Computed values

| formula | system | theory | remark | ¹⁷O quadrupolar coupling constant C_Q [MHz] |
|---|---|---|---|---|
| low-density amorphous InGaZnO4 (5.24 g/cm³) | O atom (bonded to 2 Ga and 1 Zn; 2.88 Å from the defect) at an O vacancy (charge 0; the missing O was bonded to 1 Ga and 2 Zn; nearest metals Ga at 1.4 Å, Zn at 1.6 Å, Zn at 2.4 Å, Zn at 3.2 Å and In at 3.5 Å) | LAK on r2SCAN geometries | such values missed their lab check; a learned potential made the glass | 4.31 |